Computed values

When an In vacancy near the interface of Al2O3 on In-terminated InP(001) (1.2 Å into the InP from interface 1, the upper cation-terminated (001) face of InP against Al2O3, at a site bonded to 2 O + 2 P) is calculated with HSE06 hybrid DFT (remark: one site in one model; one charge is only metastable; this method missed its lab check; includes rebonding), the vertical trap level above EV of InP, charge state -2 → -1 is 0.41 eV, the E(q = -1, geometry of q = -2) − E(q = -1, relaxed geometry) is 1.32 eV and the offset ΔQ of the potential energy minima in the configuration coordinate diagram, -1/-2 is 21.4 amu^½ Å.